Crystal	System	Method	Remark	Result
interstitial O in amorphous InGaZnO4	at a site where it rests at charge 0 as a peroxide ion, with O bonded to Ga at 1.87 Å, Zn at 2.24 Å, and O bonded to Zn at 2.02 Å, Zn at 2.17 Å, In at 2.31 Å, Fermi level at the conduction band minimum, against ½O2	DFT (r2SCAN)	a learned potential made the glass; not checked against measurements, and a related check on crystals missed; one site in one model	defect formation energy, q = -2 -0.83 eV
As vacancy near the interface of Al2O3 on cation-terminated In0.5Ga0.5As(001)	4.9 Å into the In0.5Ga0.5As from interface 1, the upper cation-terminated (001) face of In0.5Ga0.5As against Al2O3, at a site bonded to 2 Ga + 2 In, Fermi level at the VBM of In0.5Ga0.5As, against grey As	HISS	one site in one model; not checked against measurements	formation energy (q = -1) 4.37 eV
AlClI3 adsorbed on Al/Cu-terminated η2-CuAl(001) (axes b < c < a)	-	rev-vdW-DF2	this method missed its lab check	ΔEf [Al(s), HCl(g), HI(g), H2(g) reference] -6.97 eV
V_O near the a-Y2O3/a-SiO2 interface	distance to interface 1 = 0.7 Å, in a-Y2O3, neighbors 1 × Si, 3 × Y, EF − E_VBM(a-Y2O3) = 0, μ from the O2 molecule	DFT (r2SCAN)	one site in one model; a nearby site is lower; a lower state of another sort isn't counted; not checked against measurements	formation energy (q = +1) 4.46 eV
O vacancy near the interface of ZrO2/SiO2 on Si(001)	0.4 Å into the amorphous SiO2 from interface 3, the second interface of SiO2 with ZrO2, at a site bonded to 1 Si + 2 Zr, Fermi level at the VBM of Si, against O2 molecules	HISS	one site in one model; not checked against measurements	formation energy (q = +2) 5.78 eV; formation energy (q = 0) 5.90 eV
amorphous indium gallium zinc oxide (In:Ga:Zn = 1:2:1 in atomic ratio) with interstitial oxygen	at a site where it rests at charge 0 as a peroxide ion, with O bonded to Ga at 1.93 Å, Zn at 1.99 Å, and O bonded to Ga at 1.84 Å, Fermi level at the conduction band minimum, against ½O2	HISS	a learned potential made the glass; not checked against measurements, and a related check on crystals missed; a single hole may be bound too weakly; one site in one model	defect formation energy, q = -1 -0.44 eV
Ti(CH3)Cl surface species on C54-TiSi2(131) with Si and Ti in the outermost layer (axis lengths a < b < c)	-	rev-vdW-DF2	this method missed its lab check	ΔEf [Ti(s), CH4(g), HCl(g), H2(g) reference] -3.06 eV
Ni(cyclo[CCHCHCHCH])(CH2CHCH2)/Ni2Al3(10-11) (Al-terminated)	-	r²SCAN+rVV10//rev-vdW-DF2	the same calculation in rev-vdW-DF2 missed its lab check; an adsorbate's ring lies on the surface, and has nearly left its metal	energy of formation from Ni(s), CH4(g) and H2(g) 7.50 eV